Within DFT-HSE06, a (11-20) slab of LaPdP (lanthanum palladium phosphide) (P63/mmc, hexagonal) (8.5 Å thin film) is found to have an ionization potential of 3.3 eV.
A (11-20) slab of KZnP (potassium zinc phosphide) (P-6m2, hexagonal) (6.0 Å thin film) was studied in r2SCAN+rVV10, where its ionization potential equals 3.9 eV.
Within DFT-PBEsol, a (110) slab of YAlO3 (yttrium aluminum oxide) (Pmc21, orthorhombic) (11.8 Å thin film) is found to have an ionization potential of 6.1 eV.
The (010) surface of MgCd3SSe3 (Cm) (4.2 Å film) was studied in DFT-HSE06, where its ionization potential equals 6.7 eV.
UNCl(100) (P4/nmm, tetragonal) (7.6 Å thin film) was studied in DFT-r2SCAN, where its ionization potential equals 3.4 eV.
Within DFT-r2SCAN, the (100) surface of Cd4ZnTe5 (I-4) (15.2 Å film) is found to have an ionization potential of 5.4 eV.
Within HISS, a (11-20)-oriented film of ordered Mg0.25Zn0.75Te (approx. thickness 11 Å, Se instead of the outermost Te) is found to have an ionization potential of 6.2 eV.
Within DFT-r2SCAN, MoGe2O6(001) (C2/c, monoclinic) (10.6 Å thin film) is found to have an ionization potential of 5.7 eV.
Within DFT-r2SCAN, the (11-20) surface of KTlAu2Te2 (P-3m1) (7.0 Å film) is found to have an ionization potential of 4.7 eV.
YBaNO(100) (Pca21, orthorhombic) (7.1 Å thin film) was studied in DFT-HSE06, where its ionization potential equals 3.0 eV.
Na2CN2(010) (C2/m, monoclinic) (4.9 Å thin film) was studied in r2SCAN+rVV10, where its ionization potential equals 4.5 eV.
Within HISS, a (11-20) slab of CuCoS2 (copper cobalt sulfide) (R-3m, rhombohedral) (11.6 Å thin film) is found to have an ionization potential of 6.5 eV.
Within WC, a (100) slab of BeCd3Te4 (beryllium cadmium telluride) (I-42m, tetragonal) (12.5 Å thin film) is found to have an ionization potential of 5.4 eV.
A (100)-oriented film of YInGaN3 (yttrium indium gallium nitride) (ca. 11 Å thick, in the ordered crystal's own setting, outermost N sites occupied by Sb) was studied in DFT-PBEsol, where its ionization potential equals 4.2 eV.
Within DFT-HSE06, GaZnNO(010) (Pmc21, orthorhombic) (16.7 Å thin film) is found to have an ionization potential of 6.4 eV.
Within DFT-HSE06, a (10-10) slab of PbAl2ZrO6 (lead aluminum zirconium oxide) (P-3m1, trigonal) (6.0 Å thin film) is found to have an ionization potential of 5.9 eV.
Within HISS+SOC, VPbAsO6(11-20) (P312, trigonal) (7.5 Å thin film) is found to have an ionization potential of 8.3 eV.
Within DFT-PBEsol, a (110) slab of BaCaZnAs2 (barium calcium zinc arsenide) (Cmc21, orthorhombic) (8.4 Å thin film) is found to have an ionization potential of 3.1 eV.
Within DFT-PBEsol, a neutral Se vacancy in a sheet of BiSeBr (calculated in a cell of 36 atoms) (remark: doubtful) is found to have an ionization potential of 5.5 eV.
PbLaSbO6(11-20) (P312, trigonal) (5.5 Å thin film) was studied in HISS, where its ionization potential equals 8.4 eV.
A (100) slab of K2PdS2 (potassium palladium sulfide) (Immm, orthorhombic) (10.8 Å thin film) was studied in HISS, where its ionization potential equals 3.1 eV.
A (010)-oriented film of PbS2 (lead sulfide) (approx. thickness 10 Å, Sn instead of the outermost Pb) was studied in DFT-HSE06, where its ionization potential equals 4.7 eV.
A (11-20) slab of Hg2ZnSe3 (mercury zinc selenide) (P3m1, trigonal) (6.3 Å thin film) was studied in DFT-HSE06, where its ionization potential equals 6.0 eV.
Within DFT-PBEsol, the (001) surface of Cs5HBr4 (I4/mmm) (17.6 Å film) is found to have an ionization potential of 3.8 eV.